Calculated properties

CdHg2SSe2 (space group #36); DFT-LDA; calculated band gap: 0.00 eV
WMoSTe3 (space group #156), Br_S (next to 3 Mo), 1 of 6 replaced; r2SCAN+rVV10; substitution energy: 0.77 eV
PdAu5InSb (space group #38); HSE06 hybrid DFT; density of states within about 0.4 eV of the Fermi level: 0.283 states/eV per atom; energy of mixing from Pd6InSb and Au6InSb in the P-6m2 structure: -20.71 meV/atom
SrVO3 (space group #166); HSE06 hybrid DFT; density of states within about 0.4 eV of the Fermi level: 0.272 states/eV per atom
Zr4Ag4Si3Ge5 (space group I4mm); PET-OMAD-S (machine-learned potential); bulk modulus: 117 GPa
chalcopyrite CuGaTe2 (space group I-42d), Co substituting for Cu, 1 in 8; r2SCAN meta-GGA; lattice constant a: 6.041 Å; lattice constant c: 11.99 Å; mean distance from the doped site to its 4 nearest neighbours: 2.537 Å; change in volume per atom: 0.053 %
LaScPt2Zn (space group #119); PET-OMAD-S (machine-learned potential); bulk modulus: 104 GPa
Pt4S3Se5 (space group Cm), sheet, 2 layers; mTASK (remark: doubtful); ionization energy: 4.86 eV